{"formula": "W (110), bare", "case": "HfCl4 adsorbed on a full inhibitor layer of trimethoxy(phenyl)silane (bound by SiPh(OMe)3 → SiC9H13O3* + ½ H2; 1.3 per nm²), less one molecule per cell,, supercell area of 1.48 nm²", "xc": "r2SCAN+rVV10", "nearest-neighbor distance from the molecule's Cl to surface W [Å]": 2.53, "nearest-neighbor distance from the molecule's Hf to surface W [Å]": 2.75, "precursor Hf height above the top non-hydrogen atom of the undisturbed layer [Å]": -2.9, "net Bader charge of the adsorbed molecule [e]": -0.81}